Calculated properties

Compound	Space group	Case	experiment	Functional	Result
C6Cl4S6Fe2	C2/m	at 2 GPa	-	DSH	calculated E_g^dir 4.186 eV
Zr2SnSrO6	R3	-	-	GW (G₀W₀@HSE06)	calculated E_g^dir 4.779 eV
Zn2CaCs2S4	C2/m	+1% uniaxial strain along [010]	-	r2SCAN+D3(BJ)-ATM	calculated E_g^dir 3.152 eV
Rb4WO5	I4	-	-	DD-PBE0	calculated E_g^dir 5.958 eV
InB3N4	Cm	-	-	SOGGA	calculated E_g^dir 0.553 eV
hexagonal BaF2	-	at 8 GPa	BaF2 (fluorite, Fm-3m) at ambient pressure: smallest direct gap 11.0 eV (single crystal, Γ15-Γ1 interband transition, above exciton peak, reflection spectra)	TPSSh	calculated E_g^dir 7.254 eV; optical transition energy (median) 14.64 eV
BaSrRhH5	Imm2	+1.2% uniaxial strain along [100]	-	DD-PBE0	calculated E_g^dir 1.179 eV
Sn7BaP10	P1	-	-	DFT-HSE06	calculated E_g^dir 1.734 eV